Simulation summary

At the HSE06 level, a Hg substitutional on Al (Hg_Al) in sapphire (Al2O3) (charge +1, spin 1, about C3 symmetry, nucleus: O with 3 Al at 1.87 to 2.03 Å and 1 Hg at 2.17 Å, 2.17 Å from the atom with the most spin, mean of 3 alike) shows a net p-electron spin within the atom's projector augmented-wave sphere of 0.231 electrons.